- amorphous In-Ga oxide (In:Ga = 1:1), In atom (bonded to 5 O; to 6 O without the defect; 3.05 Å from the defect) at an O vacancy with one H 3.2 Å away (charge -1; as H on metal; the missing O was bonded to 3 In and 1 Ga; the metals nearest to the vacant site are Ga at 1.7 Å, In at 1.8 Å, In at 2.5 Å, Ga at 3.6 Å and Ga at 3.7 Å): HSE06 on r²SCAN geometries (remark: such values missed their lab check, which had only other elements; a learned potential made the glass; metals trap two of the electrons, and in HSE06 such forms are almost never as stable as charge +1) C_Q(¹¹⁵In) -186 MHz
- lone Co atom adsorbed on Ag(111) with both in-plane lattice constants expanded by 3%: r²SCAN+rVV10 (remark: not checked against measurements) activation energy for adatom hopping along the easiest direction 0.048 eV
- HfZrO4 (space group Pc), La on Zr's site next to Y on Hf's site, polar orthorhombic phase, Hf and Zr in alternate (001) planes, charge -1, spin 1/2, about C1 symmetry, nucleus: Zr with 7 O at 2.03 to 2.31 Å, 2.13 Å from the atom with the most spin: PBEsol on HSE06 geometries (remark: this charge is never the stable one; the sign means little, as η is near 1) e²qQ/h (⁹¹Zr) 33.7 MHz
- bare InAs(111)B surface in its (2×2) phase, reaction SiH4(g) → SiH3* + H* (dissociative adsorption) at two atoms of one trimer (bare As and bare As), lateral cell area of 1.92 nm²: r²SCAN+rVV10 TS distance between the Si and As atoms that become bonded 2.43 angstrom, TS distance between the H and As atoms that become bonded 1.78 angstrom, TS bond length of the Si–H bond that is cleaved 1.98 angstrom, lower bound on the imaginary frequency of the transition state 266 cm^-1
- protonolysis channel of the gas-phase RhF₆ + CH₃C(O)OH reaction leading to Rh(CH₃C(O)O)F₅ + HF: transition-state theory with Eckart tunneling on r²SCAN-D4//ωB97X-D3(BJ) (remark: the same calculation in ωB97M-V missed its lab check on rates; overstated, as the saddle lies below the reactants) log10 of the high-pressure-limit rate constant (cm³ molecule⁻¹ s⁻¹) at 100 °C -21.1, log10 of the high-pressure-limit rate constant (cm³ molecule⁻¹ s⁻¹) at 200 °C -19.3, log10 of the high-pressure-limit rate constant (cm³ molecule⁻¹ s⁻¹) at 300 °C -18.0, log10 of the high-pressure-limit rate constant (cm³ molecule⁻¹ s⁻¹) at 400 °C -17.2
- β-Si3N4 (space group P63/m), Mg on Si's site next to Si on N's site, on the N site with 3 Si neighbours at a mean 1.73 Å, net spin 0 μB at charge +1 and 1 μB at charge 0: HSE06 hybrid DFT transition level ε(+1/0) measured from the VBM 3.03 eV, transition level ε(+1/0) measured down from the CBM 2.74 eV
- rutile (TiO₂), Ru_{Ti}, spin-polarized, total moment 2 μB at charge state 0 and 1 μB at charge state -1: DD-r²SCAN (remark: depends on the cell's size; from an extrapolated curve; such barriers missed their lab check, and real ones can be far lower) classical barrier for electron capture at charge state 0 (configuration-coordinate diagram) 0.12 eV
- clean (1̄11) face of HfO₂ in the monoclinic phase, F atom (bonded to C; F-C 1.37 Å) of intact adsorbed hexafluorobutadiene, surface coverage 0.76 nm⁻²: HSE06 ΔSCF on r²SCAN+rVV10 geometries (remark: not checked against measurements; at best metastable, as a reacted form is lower) F 1s XPS chemical shift with respect to the F atom of gas-phase C₄F₆ that is bound to C and lies 1.31 Å from its non-hydrogen neighbour -3.43 eV
- V_O near the Si₂N₂O/Si(001) interface, within a-Si₂N₂O, 1.9 Å beyond interface 1, first shell of 2 Si: r2SCAN meta-GGA (remark: one site in one model; shallow levels aren't counted) thermodynamically stable charge state across the entire band gap of Si 0.00 e
- unpassivated Ge(111)-2×2 surface with germanium adatoms, reaction H2O(g) → OH* + H* (dissociative adsorption; OH goes to the Ge adatom and H to the Ge rest atom) at an adatom and the nearest rest atom (bare Ge and bare Ge), lateral cell area of 1.66 nm²: RPBE//r²SCAN+rVV10 (remark: not checked against measurements) adsorption energy of the reactant before it reacts (negative values mean binding) -0.04 eV, reaction energy with the separated reactants as the zero of energy, to the product -0.30 eV
- Si(110) surface covered with adsorbed chlorine, neutral Pb atom on Si's site, lateral cell area of 1.25 nm²: rev-vdW-DF2//r²SCAN+rVV10 (remark: r2SCAN+rVV10 missed its lab check; includes the strain of a crowded layer) energy change on moving the atom from the sixth layer to the top layer 0.20 eV, segregation energy from the sixth atomic layer to the second atomic layer, negative if favourable -0.14 eV, subsurface segregation energy from layer 6 to layer 3, negative if favored -0.08 eV, layer-6-to-layer-4 segregation energy, negative values favour segregation -0.06 eV
- C (space group Fd3̄m, no. 227), N_C at the (111) intrinsic stacking fault, 0 charge state, its own carrier present, heavy-doping regime: r2SCAN meta-GGA Bader charge of N at the site nearest the fault plane -1.01 e, distance between nitrogen and its closest atom, for N on the site nearest the fault plane 1.475 angstrom, Q_Bader(N), far from the fault -1.01 e, N nearest-neighbour distance far from the fault plane 1.471 angstrom, relaxation volume far from the fault 1.6 Å^3
- monoclinic (P21/c) ZrO2 with Al on 6.25% of the cation sites and compensating vacancies on 1.56% of the O sites, with the dopants filling adjacent cation planes in turn, normal to the polar phase's c axis, stress-free, Zr30Al2O63 cell: r²SCAN+rVV10 effective coordination number (ECN) of Al 4.3, mean Al bond length 1.879 angstrom, effective coordination number (ECN) of Zr 6.6, mean Zr bond length 2.134 angstrom, effective coordination number (ECN) of O 3.3, mean O bond length 2.118 angstrom
- amorphous indium zinc oxide with an atomic In:Zn ratio of 1:1, O atom (bonded to 1 In and 3 Zn; 2.77 Å from the defect) at interstitial H (charge -1; as H on metal; nearest metals In at 1.8 Å, In at 1.9 Å, Zn at 2.9 Å, Zn at 3.0 Å and Zn at 3.2 Å): r2SCAN meta-GGA (remark: such values missed their lab check; a learned potential made the glass; usually not the lowest form at this charge) ¹⁷O NMR quadrupolar coupling parameter C_Q 2.27 MHz, quadrupolar asymmetry 0.68
- 4H-SiC (P63mc) doped with lead to 1.3×10²¹ cm⁻³ (2.78% of the silicon sites), neutral dopants periodically arranged on hexagonal sites (4 C neighbors, symmetry 3m), undoped lattice constants from r2SCAN, SOC omitted: TASK on r²SCAN geometries (remark: the same calculation in HSE06 missed its lab check; another form is close in energy, and other methods may prefer it) theoretical shift in bandgap energy from the undoped to the doped crystal (host-like band edges) -0.042 eV
- perfect CsCl-structured IrAl, tension normal to (112) at 0 K, lateral lattice fixed, no shear, smallest cell so no slip is possible, tensile stress positive: r2SCAN meta-GGA tensile stress at 18% strain 33.4 GPa, tensile stress at 21% strain 34.5 GPa, tensile stress at 24% strain 35.0 GPa, tensile stress at 27% strain 35.1 GPa, tensile stress at 27.75% strain 35.1 GPa, tensile stress at 28.5% strain 35.1 GPa
- amorphous In-Ga-Zn oxide (In:Ga:Zn = 4:2:3), O atom (bonded to 1 In, 1 Ga and 1 Zn; to 2 In, 1 Ga and 1 Zn without the defect; 2.59 Å from the defect) at an O vacancy (charge +2; the missing O was bonded to 4 In; nearest metals In at 2.3 Å, In at 2.5 Å, In at 2.6 Å, Zn at 3.2 Å and In at 3.4 Å): r2SCAN meta-GGA (remark: such values missed their lab check; a learned potential made the glass; the sign means little, as η is near 1) ¹⁷O NMR quadrupolar coupling parameter C_Q 4.13 MHz, quadrupolar asymmetry 0.94
- nickel silicide (NiSi) (space group Pnma, no. 62), unsupported (100) film with a thickness of 1.28 nm, made, 20 atomic layers, Si termination top and bottom, bulk-truncated d_12(Si–Ni) = 0.87 Å, ordered N adatoms (5.4 nm⁻²) on the top face only, 300 K, I ∥ [010], site-projected within atomic spheres: r2SCAN meta-GGA (remark: partly reconstructed from the ideal cut; magnetic here, unlike the bulk, perhaps spuriously; functionals differ widely on its moments) fraction of the ballistic conductance carried by layer 6 from the top (Ni) 5.4 %, fraction of the ballistic conductance carried by layer 7 from the top (Ni) 5.6 %, fraction of the ballistic conductance carried by layer 8 from the top (Si) 1.4 %, fraction of the ballistic conductance carried by layer 9 from the top (Si) 1.5 %, fraction of the ballistic conductance carried by layer 10 from the top (Ni) 5.9 %, fraction of the ballistic conductance carried by layer 11 from the top (Ni) 5.6 %
- the reaction Al(CH3)2Cl* → Al(CH3)Cl* + CH3* on Al-terminated θ-CuAl2(001) precovered with 1.1 iPr-amd per nm², 1.83 nm² cell, iPr-amd: N,N'-diisopropylacetamidinate: harmonic transition-state theory on RPBE//rev-vdW-DF2 (remark: may be too fast, as any rise to the separated fragments isn't counted) log10 of the forward rate constant in s⁻¹ at 200 °C 5.7, log10 of the forward rate constant in s⁻¹ at 300 °C 6.7, log10 of the forward rate constant in s⁻¹ at 400 °C 7.4, log10 of the reactive sticking coefficient at 300 °C, neglecting site blocking by the layer -9.9
- α-quartz SiO₂(0001) with a bare, siloxane-reconstructed surface, etch step (*O)3SiF + HF(g) + H2O(g) → (*O)2SiF2 + *OH + H2O(g) (HF breaking the Si-O back bond, with H2O as the proton's relay; once the site has reacted with 1 HF), 1.44 nm² slab model: r²SCAN+rVV10 (remark: one edge is a state of the slab's back) E_HOMO − E_vac of the slab before reaction -8.63 eV, lowest unoccupied orbital energy of the initial slab on the absolute vacuum scale -2.39 eV, highest occupied eigenvalue of the reacted slab, referenced to the vacuum level, with no gas-phase products present -8.54 eV, E_LUMO − E_vac of the slab (after the step, any gaseous product desorbed) -2.36 eV
- additional B atom in a-Ta₄N₅, mean over sampled cells, zero-point vibrations neglected: PBEsol on rescaled r²SCAN geometries (remark: not checked against measurements; a most stable site has a host atom moved to another place, and a lower one may have been missed; the chain of hops may not join up in DFT; for H in metallic glasses such barriers are mostly above the measured ones; a learned potential made the glass) E_a for diffusion 2.87 eV
- pristine Ta(110), surface Ta atom (bonded to H and 10 Ta; level with the adsorbate-free surface's top heavy atom; one of 2 alike) beside reacted OH (split into O (on Ta) and H (on Ta)), surface coverage 0.81 nm⁻²: r²SCAN+rVV10 (remark: other products may be lower) bonded Ta–H distance 2.04 angstrom, Ta-Ta bond length (min) 2.77 angstrom, upper end of the Ta–Ta bond-length range 3.33 angstrom
- amorphous In-Zn oxide (In:Zn = 1:5), Zn atom (bonded to 4 O; 3.60 Å from the defect) at interstitial H (charge -1; as H on metal; nearest metals Zn at 1.7 Å, Zn at 1.7 Å, Zn at 1.9 Å, Zn at 3.1 Å and Zn at 3.2 Å): HSE06 on r²SCAN geometries (remark: such values missed their lab check; a learned potential made the glass; usually not the lowest form at this charge; the sign means little, as η is near 1) C_Q(⁶⁷Zn) -17.3 MHz
- gaseous Cu3(C4H2F3N2)3 (C4H2F3N2 has SMILES FC(F)(F)c1cc[n-]n1), derived from the crystal (space group P21/c, 8 formula units per primitive cell): rev-vdW-DF2 total dipole moment 5.16 D, average Cu–N bond length 1.844 angstrom
- the gas-phase protolysis PtCl2(CO)2 + H2O2 → Pt(OOH)Cl(CO)2 + HCl: ωB97M-V//ωB97X-D3(BJ) (remark: this method missed its lab check on transition metals' reaction enthalpies) 298 K reaction enthalpy 60.7 kJ/mol, Gibbs free energy of reaction at 100 °C and 1 bar 64.2 kJ/mol, Gibbs free energy of reaction at 200 °C and 1 bar 65.1 kJ/mol, Gibbs free energy of reaction at 300 °C and 1 bar 65.8 kJ/mol, Gibbs free energy of reaction at 400 °C and 1 bar 66.4 kJ/mol
- Mo (space group Im3̄m, no. 229), germanium atoms randomly occupying molybdenum lattice sites, 12.0 defects per 100 lattice sites, static lattice, directionally averaged: LDA + Kubo-Greenwood on PBEsol geometries ρ_0 88.7 μΩ·cm, specific residual resistivity of the defects ρ_0/c 7.4 μΩ cm per % of sites
- hydroxylated bixbyite In₂O₃(111) facet with bridging OH groups at a density of 3.4 per square nanometre, reaction O-H* + SiCl4 → O-SiCl3* + HCl (first ligand exchange), lateral cell size 1.78 nm²: RPBE//r²SCAN+rVV10 (remark: r2SCAN+rVV10 missed its lab check on barriers; a barrierless path may exist; a higher saddle may lie on the way; the saddle covers only a later part of the step) activation barrier from the start of the path 0.06 eV, E_TS relative to the separated reactants -0.06 eV, largest energy rise from any state to any later state along the reaction coordinate, including product desorption 0.08 eV
- 4H-SiC, Si_{C}-Fᵢ, at the h site of C, total magnetic moment 0 μ_B for q = +1 and 1 μ_B for q = 0, metastable configuration for q = +1: HISS (remark: one charge is never the lowest (negative U); from an extrapolated curve; such values missed their lab check) Franck–Condon relaxation energy in charge state 0 after a vertical transition from charge state +1 1.38 eV
- one H substituting for O in amorphous Ga-Sn-Zn oxide (Ga:Sn:Zn = 1:2:4), mean over sites, Fermi level at the conduction band minimum, against ½O₂ and ½H₂: r2SCAN meta-GGA (remark: a learned potential made the glass; not checked against measurements) formation energy in charge state +1 3.18 eV
- monoclinic ZrO2 (space group P21/c), Ge on Zr's site next to Nb on Zr's site, charge -1, atom: O with 1 Nb at 1.95 Å and 2 Zr at 2.16 to 2.25 Å, 1.9 Å from the defect: PBEsol ΔSCF on r²SCAN geometries (remark: such values missed their lab check) O 1s core-level shift relative to the same site in the perfect crystal -0.19 eV, O 1s BE shift referenced to the mean over O sites in the pristine host 0.04 eV
- Si(111), each top Si atom capped by one H, after adsorption of 1.7 HCl nm⁻², A = 1.15 nm² per surface cell: r²SCAN+rVV10 (remark: a rebuilt layer, which a real surface needn't reach; this method missed its lab check on level shifts) ΔV_vac relative to the unmodified surface, referenced to the bulk-like potential in the slab interior 0.27 eV
- α-Al₂O₃(0001) bearing 15.3 bridging OH per nm² (hydroxylated), reaction O-H* + TiCp(NMe2)3 → O-Ti(C5H5)(NMe2)2* + HNMe2 (first ligand exchange), lateral cell size 1.37 nm²: HSE06-D3(BJ)//r²SCAN+rVV10 (remark: not checked against measurements) ΔE_ads of the pre-reaction complex (negative when bound) -1.13 eV, ΔE from infinitely separated reactants to infinitely separated products for the best of the sites tested -0.66 eV, reaction energy from isolated reactants to adsorbed products (before desorption) 0.34 eV